Relaxed structures from a DFT study of Mo at the coincidence interface of Ir(111) with Ta-terminated WC-type TaN(0001)

They can include metastable forms and reference structures, such as a clean host or a free molecule. Learned potentials proposed many of the starting structures, and made any amorphous part.

A periodic cell (Ir95MoN39Ta52), relaxed in r2SCAN with the first 42 atoms held:
187
Lattice="10.8748 0 0 -5.4374 9.4178 0 -5.4374 3.1393 24.319" pbc="T T T"
N 0.795 2.905 20.418
N 3.692 3.577 20.423
N -1.303 5.081 20.423
N 1.629 5.771 20.401
N -6.347 6.482 20.418
N -0.437 7.926 20.418
N 2.497 8.655 20.423
N -4.267 4.31 20.462
N -3.405 7.219 20.454
N -5.475 9.406 20.454
N -2.546 10.105 20.454
N 0.405 10.814 20.462
N -7.564 11.607 20.462
Ta 5.283 3.018 21.908
Ta -2.583 3.983 21.908
Ta 0.355 4.648 21.879
Ta 3.238 5.229 21.879
Ta -4.751 5.972 21.906
Ta -1.693 6.804 21.905
Ta 1.294 7.435 21.879
Ta -6.691 8.131 21.905
Ta -3.809 8.91 21.89
Ta -0.793 9.563 21.906
Ta -8.689 10.312 21.908
Ta -5.882 11.196 21.906
Ta -3.043 11.796 21.905
Ir 1.629 5.771 24.042
Ir 0.355 3.316 24.122
Ir 3.125 3.526 24.098
Ir -1.063 5.597 24.098
Ir -6.483 5.896 24.122
Ir -5.123 8.137 24.125
Ir 0.139 8.101 24.122
Ir -8.05 8.189 24.098
Ir -2.482 8.158 24.125
Ir -3.821 10.435 24.125
Ir -3.694 5.772 24.177
Ir -6.584 10.38 24.177
Ir -1.148 10.579 24.177
Ir -2.432 3.304 24.312
Ir -5.079 3.487 24.312
Ir -9.352 10.521 24.312
Ir 3.025 1.806 2.128
Ir 5.733 1.826 2.093
Ir 0.287 1.901 2.135
Ir 8.43 1.879 2.093
Ir -1.117 4.219 2.102
Ir 1.651 4.201 2.089
Ir 4.346 4.169 2.101
Ir 7.037 4.189 2.093
Ir -2.502 6.544 2.128
Ir 0.258 6.538 2.089
Ir 5.652 6.544 2.135
Ir 2.978 6.575 2.088
Ir -1.052 8.869 2.135
Ir 1.658 8.925 2.101
Ir 4.364 8.962 2.128
Ir -3.808 8.91 2.203
Ir -1.096 1.091 4.306
Ir 4.375 1.053 4.306
Ir 7.08 1.057 4.313
Ir -2.451 3.431 4.314
Ir 0.273 3.438 4.323
Ir 2.984 3.414 4.327
Ir 5.696 3.407 4.313
Ir -3.83 5.751 4.306
Ir -1.089 5.777 4.325
Ir 1.629 5.771 4.308
Ir 4.327 5.763 4.323
Ir 0.286 8.112 4.324
Ir 2.993 8.122 4.326
Ir 1.63 1.072 4.359
Ir -5.177 8.122 4.359
Ir -2.442 8.119 4.358
Ir -1.091 2.621 6.529
Ir 4.327 2.642 6.525
Ir 7.067 2.632 6.512
Ir -2.43 4.999 6.525
Ir 5.717 4.992 6.528
Ir 0.26 9.701 6.528
Ir 2.989 9.672 6.524
Ir 1.613 2.648 6.554
Ir 0.274 4.988 6.566
Ir 2.984 4.991 6.565
Ir -1.07 7.347 6.555
Ir 1.627 7.335 6.566
Ir 4.342 7.32 6.554
Ir -3.796 7.355 6.566
Ir -5.162 9.678 6.566
Ir -2.467 9.7 6.566
Ir 8.417 1.795 8.698
Ir 2.95 1.851 8.747
Ir 5.667 1.881 8.697
Ir 7.115 4.221 8.697
Ir -2.428 6.588 8.747
Ir 4.362 8.876 8.747
Ir 0.256 1.797 8.769
Ir -1.063 4.172 8.751
Ir 1.639 4.195 8.793
Ir 4.36 4.24 8.752
Ir 0.26 6.551 8.793
Ir 2.988 6.566 8.793
Ir 5.756 6.568 8.769
Mo -3.809 8.91 8.782
Ir -1.125 8.949 8.769
Ir 1.589 8.902 8.751
Ir -2.418 3.323 10.873
Ir 5.771 3.491 10.872
Ir 1.533 10.498 10.87
Ir -3.691 5.742 11.011
Ir -6.61 10.393 11.01
Ir -1.125 10.595 11.01
Ir 0.334 3.359 11.056
Ir 3.077 3.523 11.086
Ir -1.044 5.641 11.086
Ir 4.366 5.857 11.057
Ir -5.143 8.101 11.057
Ir 0.186 8.099 11.059
Ir 2.85 8.15 11.087
Ir -2.44 8.158 11.055
Ir -3.842 10.473 11.056
Ir 1.629 5.771 11.183
Ta -0.454 1.776 13.287
Ta 2.408 2.381 13.3
Ta 5.294 3.022 13.285
Ta -2.586 3.975 13.285
Ta 0.35 4.647 13.327
Ta 3.242 5.227 13.327
Ta -4.745 5.968 13.287
Ta -1.697 6.793 13.3
Ta 1.292 7.441 13.327
Ta 4.175 8.142 13.3
Ta -3.809 8.912 13.278
Ta -0.791 9.573 13.288
Ta 2.178 10.321 13.285
N -2.122 2.185 14.739
N -4.266 4.317 14.739
N -3.409 7.22 14.733
N -5.474 9.409 14.734
N -2.545 10.103 14.734
N 0.398 10.813 14.74
N 0.796 2.904 14.778
N 3.693 3.576 14.775
N -1.306 5.081 14.776
N 1.628 5.771 14.799
N 4.527 6.484 14.778
N -0.439 7.926 14.779
N 2.497 8.658 14.776
Ta 2.468 2.382 16.167
Ta 5.391 3.103 16.161
Ta -2.564 3.847 16.161
Ta 0.369 4.57 16.178
Ta 3.298 5.282 16.179
Ta -4.659 6.009 16.163
Ta -1.727 6.739 16.167
Ta 1.218 7.462 16.179
Ta -6.731 8.193 16.167
Ta -3.809 8.91 16.153
Ta -0.872 9.626 16.163
Ta 2.058 10.364 16.161
Ta -5.897 11.097 16.163
N 0.793 2.872 17.599
N 3.724 3.583 17.599
N -4.236 4.317 17.598
N -1.315 5.051 17.599
N 1.629 5.771 17.6
N -6.318 6.497 17.599
N -3.4 7.22 17.596
N -0.464 7.944 17.599
N 2.476 8.68 17.599
N -5.478 9.401 17.596
N -2.55 10.11 17.596
N 0.382 10.837 17.599
N -7.573 11.576 17.598
Ta 5.391 3.102 19.038
Ta -2.564 3.847 19.037
Ta 0.369 4.57 19.022
Ta 3.298 5.281 19.022
Ta -4.658 6.008 19.033
Ta -1.726 6.739 19.03
Ta 1.218 7.462 19.022
Ta -6.731 8.192 19.031
Ta -3.809 8.91 19.033
Ta -0.871 9.626 19.033
Ta -8.816 10.364 19.037
Ta -5.898 11.097 19.033
Ta -2.97 11.8 19.03

A periodic cell (Ir95MoN39Ta52), relaxed in r2SCAN with the first 42 atoms held:
187
Lattice="10.8748 0 0 -5.4374 9.4178 0 -5.4374 3.1393 24.319" pbc="T T T"
N 0.795 2.905 20.418
N 3.692 3.577 20.423
N -1.303 5.081 20.423
N 1.629 5.771 20.401
N -6.347 6.482 20.418
N -0.437 7.926 20.418
N 2.497 8.655 20.423
N -4.267 4.31 20.462
N -3.405 7.219 20.454
N -5.475 9.406 20.454
N -2.546 10.105 20.454
N 0.405 10.814 20.462
N -7.564 11.607 20.462
Ta 5.283 3.018 21.908
Ta -2.583 3.983 21.908
Ta 0.355 4.648 21.879
Ta 3.238 5.229 21.879
Ta -4.751 5.972 21.906
Ta -1.693 6.804 21.905
Ta 1.294 7.435 21.879
Ta -6.691 8.131 21.905
Ta -3.809 8.91 21.89
Ta -0.793 9.563 21.906
Ta -8.689 10.312 21.908
Ta -5.882 11.196 21.906
Ta -3.043 11.796 21.905
Ir 1.629 5.771 24.042
Ir 0.355 3.316 24.122
Ir 3.125 3.526 24.098
Ir -1.063 5.597 24.098
Ir -6.483 5.896 24.122
Ir -5.123 8.137 24.125
Ir 0.139 8.101 24.122
Ir -8.05 8.189 24.098
Ir -2.482 8.158 24.125
Ir -3.821 10.435 24.125
Ir -3.694 5.772 24.177
Ir -6.584 10.38 24.177
Ir -1.148 10.579 24.177
Ir -2.432 3.304 24.312
Ir -5.079 3.487 24.312
Ir -9.352 10.521 24.312
Ir 3.028 1.808 2.129
Ir 5.731 1.829 2.094
Ir 0.284 1.902 2.133
Ir 8.432 1.882 2.093
Ir -1.12 4.222 2.096
Ir 1.652 4.203 2.089
Ir 4.347 4.17 2.102
Ir 7.034 4.193 2.097
Ir -2.505 6.545 2.129
Ir 0.258 6.542 2.087
Ir 5.654 6.545 2.137
Ir 2.979 6.577 2.089
Ir -1.053 8.873 2.14
Ir 1.657 8.928 2.098
Ir 4.364 8.965 2.131
Ir -3.808 8.91 2.199
Ir -1.084 1.087 4.329
Ir 1.622 1.087 4.334
Ir 4.362 1.05 4.332
Ir 7.089 1.067 4.292
Ir -2.45 3.433 4.312
Ir 0.275 3.444 4.32
Ir 2.984 3.42 4.327
Ir 5.697 3.41 4.315
Ir -3.826 5.77 4.331
Ir -1.086 5.768 4.302
Ir 1.627 5.777 4.31
Ir 4.326 5.767 4.321
Ir 0.287 8.116 4.324
Ir 2.989 8.126 4.326
Ir -5.176 8.127 4.359
Ir -2.438 8.123 4.357
Ir -1.09 2.633 6.533
Ir 7.066 2.63 6.506
Ir 4.33 2.656 6.527
Ir -2.419 5.002 6.524
Ir 5.716 4.991 6.533
Ir -3.797 7.343 6.549
Ir -5.17 9.695 6.546
Ir 0.256 9.7 6.542
Ir 2.979 9.678 6.524
Ir 1.617 2.646 6.551
Ir 0.277 4.997 6.557
Ir 2.978 4.998 6.568
Ir 1.628 7.34 6.566
Ir 4.342 7.33 6.558
Ir -1.068 7.362 6.566
Ir -2.434 9.701 6.569
Ir 8.412 1.804 8.698
Ir 2.967 1.857 8.741
Ir 5.66 1.878 8.7
Ir -1.06 4.185 8.748
Ir 7.116 4.221 8.701
Ir -2.419 6.592 8.742
Ir -3.794 8.913 8.749
Ir 4.351 8.883 8.748
Ir 0.255 1.81 8.768
Ir 1.64 4.206 8.796
Ir 4.362 4.244 8.75
Ir 0.259 6.563 8.793
Ir 2.984 6.574 8.795
Ir 5.754 6.564 8.769
Ir 1.573 8.908 8.758
Mo -1.113 8.954 8.784
Ir -2.417 3.336 10.866
Ir 5.774 3.507 10.885
Ir 1.532 10.516 10.879
Ir -3.687 5.752 11.011
Ir -2.454 8.168 11.046
Ir -6.61 10.402 10.999
Ir -1.119 10.619 11.006
Ir 0.338 3.365 11.053
Ir 3.081 3.535 11.081
Ir -1.036 5.65 11.089
Ir 4.364 5.875 11.063
Ir -5.13 8.109 11.06
Ir 0.192 8.115 11.052
Ir 2.844 8.16 11.09
Ir -3.84 10.469 11.063
Ir 1.632 5.783 11.183
Ta -0.45 1.768 13.286
Ta 2.397 2.372 13.292
Ta 5.293 3.015 13.288
Ta -2.587 3.973 13.284
Ta 0.347 4.646 13.325
Ta 3.245 5.219 13.328
Ta -4.742 5.974 13.289
Ta -1.702 6.798 13.298
Ta 1.296 7.434 13.331
Ta 4.185 8.132 13.296
Ta -3.821 8.913 13.287
Ta -0.807 9.556 13.287
Ta 2.181 10.308 13.285
N -2.124 2.18 14.737
N -4.266 4.312 14.737
N -3.41 7.218 14.737
N -5.475 9.403 14.738
N -2.549 10.1 14.736
N 0.398 10.804 14.735
N 0.793 2.899 14.778
N 3.695 3.573 14.776
N -1.308 5.075 14.776
N 1.628 5.768 14.798
N 4.529 6.479 14.781
N -0.442 7.922 14.784
N 2.494 8.65 14.776
Ta 2.467 2.38 16.165
Ta 5.391 3.099 16.16
Ta -2.565 3.843 16.16
Ta 0.368 4.566 16.178
Ta 3.299 5.278 16.179
Ta -4.659 6.005 16.164
Ta -1.727 6.736 16.167
Ta 1.216 7.459 16.18
Ta -6.733 8.188 16.167
Ta -3.81 8.908 16.157
Ta -0.873 9.623 16.162
Ta 2.056 10.36 16.16
Ta -5.899 11.094 16.163
N 0.792 2.87 17.598
N 3.723 3.58 17.599
N -4.236 4.315 17.599
N -1.315 5.048 17.599
N 1.628 5.769 17.6
N -6.319 6.494 17.599
N -3.4 7.217 17.597
N -0.465 7.942 17.599
N 2.475 8.677 17.599
N -5.479 9.399 17.597
N -2.55 10.109 17.596
N 0.382 10.834 17.598
N -7.574 11.574 17.598
Ta 5.391 3.101 19.037
Ta -2.564 3.846 19.037
Ta 0.369 4.569 19.022
Ta 3.298 5.28 19.022
Ta -4.658 6.007 19.033
Ta -1.726 6.738 19.031
Ta 1.218 7.461 19.023
Ta -6.731 8.191 19.031
Ta -3.809 8.909 19.033
Ta -0.872 9.625 19.033
Ta -8.817 10.363 19.037
Ta -5.898 11.096 19.033
Ta -2.971 11.799 19.03

A periodic cell (Ir95MoN39Ta52), relaxed in r2SCAN with the first 42 atoms held:
187
Lattice="10.8748 0 0 -5.4374 9.4178 0 -5.4374 3.1393 24.319" pbc="T T T"
N 0.795 2.905 20.418
N 3.692 3.577 20.423
N -1.303 5.081 20.423
N 1.629 5.771 20.401
N -6.347 6.482 20.418
N -0.437 7.926 20.418
N 2.497 8.655 20.423
N -4.267 4.31 20.462
N -3.405 7.219 20.454
N -5.475 9.406 20.454
N -2.546 10.105 20.454
N 0.405 10.814 20.462
N -7.564 11.607 20.462
Ta 5.283 3.018 21.908
Ta -2.583 3.983 21.908
Ta 0.355 4.648 21.879
Ta 3.238 5.229 21.879
Ta -4.751 5.972 21.906
Ta -1.693 6.804 21.905
Ta 1.294 7.435 21.879
Ta -6.691 8.131 21.905
Ta -3.809 8.91 21.89
Ta -0.793 9.563 21.906
Ta -8.689 10.312 21.908
Ta -5.882 11.196 21.906
Ta -3.043 11.796 21.905
Ir 1.629 5.771 24.042
Ir 0.355 3.316 24.122
Ir 3.125 3.526 24.098
Ir -1.063 5.597 24.098
Ir -6.483 5.896 24.122
Ir -5.123 8.137 24.125
Ir 0.139 8.101 24.122
Ir -8.05 8.189 24.098
Ir -2.482 8.158 24.125
Ir -3.821 10.435 24.125
Ir -3.694 5.772 24.177
Ir -6.584 10.38 24.177
Ir -1.148 10.579 24.177
Ir -2.432 3.304 24.312
Ir -5.079 3.487 24.312
Ir -9.352 10.521 24.312
Ir 3.029 1.809 2.129
Ir 5.732 1.827 2.096
Ir 0.285 1.903 2.131
Ir 8.429 1.882 2.095
Ir -1.119 4.219 2.099
Ir 1.653 4.202 2.086
Ir 4.349 4.168 2.1
Ir 7.037 4.191 2.096
Ir -2.503 6.542 2.129
Ir 0.257 6.539 2.094
Ir 5.655 6.543 2.137
Ir 2.979 6.576 2.087
Ir -1.051 8.872 2.135
Ir 1.657 8.93 2.097
Ir 4.363 8.965 2.128
Ir -3.807 8.91 2.196
Ir 4.364 1.047 4.332
Ir -1.081 1.084 4.327
Ir 7.08 1.056 4.315
Ir -2.447 3.434 4.316
Ir 0.275 3.434 4.301
Ir 2.982 3.421 4.327
Ir 5.697 3.411 4.314
Ir -3.825 5.769 4.332
Ir -1.083 5.78 4.328
Ir 1.629 5.774 4.311
Ir 4.324 5.766 4.323
Ir -2.449 8.125 4.334
Ir 0.29 8.11 4.326
Ir 3.001 8.13 4.303
Ir 1.632 1.075 4.353
Ir -5.177 8.123 4.356
Ir -1.086 2.631 6.528
Ir 7.072 2.633 6.51
Ir 4.325 2.651 6.53
Ir -2.422 4.995 6.528
Ir 5.713 4.993 6.534
Ir -3.791 7.341 6.548
Ir -2.451 9.703 6.545
Ir 0.269 9.702 6.529
Ir 2.985 9.667 6.522
Ir 1.613 2.654 6.55
Ir 0.279 5.003 6.576
Ir 2.98 4.997 6.564
Ir -1.056 7.341 6.572
Ir 1.621 7.33 6.574
Ir 4.339 7.326 6.551
Ir -5.173 9.691 6.552
Ir 8.415 1.803 8.698
Ir 2.961 1.861 8.745
Ir 5.671 1.884 8.696
Ir 7.116 4.218 8.698
Ir -2.408 6.572 8.747
Ir -3.803 8.908 8.749
Ir 4.349 8.878 8.745
Ir 0.252 1.818 8.765
Ir -1.057 4.185 8.755
Ir 1.635 4.217 8.799
Ir 4.359 4.246 8.752
Mo 0.258 6.556 8.806
Ir 2.973 6.568 8.798
Ir 5.749 6.56 8.77
Ir -1.106 8.941 8.762
Ir 1.579 8.895 8.754
Ir -2.418 3.323 10.878
Ir 5.773 3.495 10.873
Ir 1.535 10.508 10.873
Ir -3.686 5.741 11.012
Ir 0.197 8.121 11.037
Ir -6.609 10.397 10.999
Ir -1.119 10.598 11.004
Ir 0.342 3.356 11.074
Ir 3.088 3.532 11.09
Ir -1.047 5.624 11.084
Ir 4.369 5.867 11.069
Ir -5.126 8.104 11.05
Ir -2.437 8.169 11.069
Ir 2.846 8.159 11.092
Ir -3.84 10.464 11.05
Ir 1.643 5.766 11.166
Ta -0.451 1.767 13.287
Ta 2.395 2.372 13.293
Ta 5.29 3.018 13.286
Ta -2.589 3.968 13.288
Ta 0.346 4.65 13.328
Ta 3.245 5.22 13.329
Ta -4.742 5.972 13.289
Ta -1.701 6.81 13.294
Ta 1.292 7.437 13.326
Ta 4.189 8.134 13.292
Ta -3.81 8.912 13.285
Ta -0.806 9.572 13.292
Ta 2.178 10.31 13.284
N -2.123 2.182 14.737
N -4.267 4.314 14.739
N -3.409 7.219 14.735
N -5.475 9.405 14.736
N -2.548 10.103 14.736
N 0.396 10.81 14.739
N 0.793 2.9 14.779
N 3.694 3.574 14.776
N -1.307 5.077 14.776
N 1.627 5.77 14.8
N 4.528 6.481 14.78
N -0.442 7.925 14.78
N 2.494 8.654 14.774
Ta 2.466 2.381 16.166
Ta 5.39 3.101 16.161
Ta -2.565 3.844 16.161
Ta 0.368 4.568 16.179
Ta 3.298 5.28 16.179
Ta -4.659 6.007 16.164
Ta -1.727 6.737 16.166
Ta 1.216 7.46 16.178
Ta -6.733 8.19 16.166
Ta -3.811 8.909 16.156
Ta -0.873 9.624 16.164
Ta 2.056 10.362 16.16
Ta -5.899 11.095 16.163
N 0.792 2.871 17.599
N 3.723 3.581 17.599
N -4.237 4.316 17.599
N -1.315 5.05 17.599
N 1.628 5.77 17.6
N -6.319 6.495 17.599
N -3.4 7.218 17.596
N -0.465 7.943 17.599
N 2.475 8.678 17.599
N -5.48 9.4 17.597
N -2.55 10.109 17.597
N 0.381 10.836 17.599
N -7.574 11.575 17.598
Ta 5.391 3.102 19.038
Ta -2.565 3.846 19.037
Ta 0.368 4.569 19.022
Ta 3.298 5.28 19.022
Ta -4.658 6.008 19.033
Ta -1.726 6.739 19.03
Ta 1.218 7.462 19.022
Ta -6.731 8.191 19.03
Ta -3.81 8.91 19.033
Ta -0.872 9.626 19.033
Ta -8.817 10.364 19.037
Ta -5.899 11.096 19.033
Ta -2.971 11.8 19.03

A periodic cell (Ir95MoN39Ta52), relaxed in r2SCAN with the first 42 atoms held:
187
Lattice="10.8748 0 0 -5.4374 9.4178 0 -5.4374 3.1393 24.319" pbc="T T T"
N 0.795 2.905 20.418
N 3.692 3.577 20.423
N -1.303 5.081 20.423
N 1.629 5.771 20.401
N -6.347 6.482 20.418
N -0.437 7.926 20.418
N 2.497 8.655 20.423
N -4.267 4.31 20.462
N -3.405 7.219 20.454
N -5.475 9.406 20.454
N -2.546 10.105 20.454
N 0.405 10.814 20.462
N -7.564 11.607 20.462
Ta 5.283 3.018 21.908
Ta -2.583 3.983 21.908
Ta 0.355 4.648 21.879
Ta 3.238 5.229 21.879
Ta -4.751 5.972 21.906
Ta -1.693 6.804 21.905
Ta 1.294 7.435 21.879
Ta -6.691 8.131 21.905
Ta -3.809 8.91 21.89
Ta -0.793 9.563 21.906
Ta -8.689 10.312 21.908
Ta -5.882 11.196 21.906
Ta -3.043 11.796 21.905
Ir 1.629 5.771 24.042
Ir 0.355 3.316 24.122
Ir 3.125 3.526 24.098
Ir -1.063 5.597 24.098
Ir -6.483 5.896 24.122
Ir -5.123 8.137 24.125
Ir 0.139 8.101 24.122
Ir -8.05 8.189 24.098
Ir -2.482 8.158 24.125
Ir -3.821 10.435 24.125
Ir -3.694 5.772 24.177
Ir -6.584 10.38 24.177
Ir -1.148 10.579 24.177
Ir -2.432 3.304 24.312
Ir -5.079 3.487 24.312
Ir -9.352 10.521 24.312
Ir 3.026 1.805 2.127
Ir 5.733 1.825 2.094
Ir 0.284 1.899 2.135
Ir 8.428 1.88 2.093
Ir -1.12 4.219 2.101
Ir 1.651 4.202 2.087
Ir 4.348 4.169 2.1
Ir 7.035 4.19 2.096
Ir -2.504 6.542 2.13
Ir 0.255 6.539 2.087
Ir 5.654 6.543 2.138
Ir 2.979 6.576 2.085
Ir -1.053 8.869 2.136
Ir 1.656 8.926 2.104
Ir 4.362 8.963 2.127
Ir -3.808 8.909 2.201
Ir -1.077 1.089 4.31
Ir 4.356 1.053 4.308
Ir 7.079 1.055 4.316
Ir -2.45 3.429 4.315
Ir 0.273 3.439 4.32
Ir 2.983 3.415 4.324
Ir 5.695 3.405 4.315
Ir -3.829 5.766 4.33
Ir -1.085 5.777 4.325
Ir 1.63 5.763 4.29
Ir 4.324 5.764 4.323
Ir 0.29 8.113 4.324
Ir 2.988 8.122 4.324
Ir 1.631 1.075 4.356
Ir -5.182 8.123 4.359
Ir -2.437 8.121 4.36
Ir -1.095 2.622 6.53
Ir 4.326 2.644 6.525
Ir 7.066 2.634 6.506
Ir -2.421 4.994 6.53
Ir 5.707 4.987 6.532
Ir -5.181 9.691 6.547
Ir -2.448 9.707 6.549
Ir 2.972 9.666 6.536
Ir 1.612 2.649 6.558
Ir 0.281 4.992 6.558
Ir 2.975 4.997 6.556
Ir -3.799 7.343 6.552
Ir -1.069 7.347 6.553
Ir 1.624 7.343 6.577
Ir 4.338 7.324 6.554
Ir 0.281 9.693 6.552
Ir 8.401 1.789 8.7
Ir 2.96 1.859 8.745
Ir 5.672 1.883 8.693
Ir 4.359 4.242 8.749
Ir 7.114 4.215 8.695
Ir -2.425 6.579 8.745
Ir 4.331 8.879 8.749
Ir 0.243 1.807 8.768
Ir -1.064 4.171 8.751
Ir 1.638 4.207 8.794
Ir 0.262 6.562 8.793
Ir 2.979 6.578 8.795
Ir 5.745 6.563 8.767
Ir -3.813 8.913 8.753
Mo 1.587 8.908 8.781
Ir -1.097 8.951 8.771
Ir -2.425 3.325 10.873
Ir 5.771 3.498 10.873
Ir 1.52 10.513 10.893
Ir -3.697 5.744 11.003
Ir -6.626 10.393 11.021
Ir -3.852 10.46 11.05
Ir -1.122 10.601 11.011
Ir 0.33 3.358 11.055
Ir 3.08 3.528 11.078
Ir -1.047 5.634 11.083
Ir 4.367 5.858 11.058
Ir -5.137 8.103 11.06
Ir 0.169 8.073 11.064
Ir 2.856 8.132 11.056
Ir -2.448 8.172 11.06
Ir 1.626 5.772 11.191
Ta -0.442 1.769 13.29
Ta 2.4 2.374 13.29
Ta 5.292 3.023 13.285
Ta -2.585 3.979 13.283
Ta 0.346 4.652 13.326
Ta 3.243 5.226 13.325
Ta -4.741 5.979 13.287
Ta -1.703 6.803 13.294
Ta 1.3 7.448 13.329
Ta -6.684 8.148 13.295
Ta -3.804 8.916 13.285
Ta -0.792 9.573 13.287
Ta 2.192 10.302 13.294
N -2.12 2.185 14.737
N -4.264 4.318 14.736
N -3.406 7.223 14.736
N -5.473 9.405 14.737
N -2.546 10.105 14.735
N 0.4 10.813 14.737
N 0.797 2.904 14.779
N 3.696 3.578 14.774
N -1.304 5.08 14.776
N 1.629 5.773 14.797
N 4.531 6.485 14.778
N -0.438 7.928 14.779
N 2.497 8.66 14.783
Ta 2.469 2.384 16.165
Ta 5.393 3.104 16.159
Ta -2.563 3.847 16.159
Ta 0.371 4.571 16.178
Ta 3.3 5.283 16.178
Ta -4.657 6.009 16.163
Ta -1.724 6.74 16.166
Ta 1.217 7.463 16.18
Ta -6.73 8.192 16.167
Ta -3.808 8.911 16.156
Ta -0.87 9.627 16.163
Ta 2.059 10.366 16.163
Ta -5.896 11.098 16.164
N 0.794 2.873 17.598
N 3.725 3.583 17.598
N -4.235 4.318 17.598
N -1.314 5.051 17.599
N 1.629 5.772 17.6
N -6.317 6.497 17.599
N -3.399 7.22 17.596
N -0.464 7.945 17.599
N 2.477 8.68 17.6
N -5.478 9.401 17.597
N -2.549 10.111 17.596
N 0.383 10.838 17.599
N -7.572 11.578 17.599
Ta 5.392 3.103 19.037
Ta -2.564 3.847 19.037
Ta 0.369 4.57 19.022
Ta 3.299 5.281 19.022
Ta -4.657 6.008 19.033
Ta -1.726 6.739 19.03
Ta 1.218 7.463 19.023
Ta -6.73 8.192 19.031
Ta -3.809 8.911 19.033
Ta -0.871 9.627 19.033
Ta -8.816 10.365 19.038
Ta -5.897 11.097 19.033
Ta -2.97 11.801 19.03
